rhombohedral Co₃Ni₃Pd (R3), neutral Pd vacancy (V_Pd), 28-atom cell, from the pure elements / MACE-MPA-0 (machine-learned potential) / formation energy 1.7 eV
HfTe2 (P-3m1), neutral Te vacancy, under -2.4% of biaxial strain in the (0001) plane, 27-atom cell, Hf-rich / PET-MAD-S 1.6 (machine-learned potential) (remark: doubtful: it includes the strain energy of another functional's geometry) / formation energy 1.3 eV
Ca2Zn6Si3 (P31m), neutral Ca vacancy, 33-atom cell, from the pure elements / DFT (r2SCAN) / formation energy 3.0 eV
Ga5AlAsSb5 (Pm), neutral Al-on-Ga antisite (site 1 of 5), 24-atom cell, from the pure elements / DFT (LDA) (remark: doubtful: it includes the strain energy of another functional's geometry) / formation energy -0.2 eV
In7As2Sb5 (C2/m), neutral Sb vacancy (site 2 of 3), 42-atom cell, from the pure elements / MACE-MPA-0 (machine-learned potential) / formation energy 0.1 eV
tetragonal Ru₅Sc₄W (P4/mmm), neutral antisite Sc on the W sublattice (Sc_W), 40-atom cell, from the pure elements / r2SCAN-L (remark: doubtful: it includes the strain energy of another functional's geometry) / formation energy -1.8 eV
trigonal F₆LaNaSr (P3), neutral interstitial H (Hᵢ), 27-atom cell, from the pure elements / SevenNet-0 (machine-learned potential) / formation energy 2.6 eV
CdZn3Te4 (R3m), neutral Cd-on-Te antisite (site 4 of 4), 32-atom cell, from the pure elements / hybrid DFT (HSE06) (remark: doubtful: it includes the strain energy of another functional's geometry) / formation energy 3.7 eV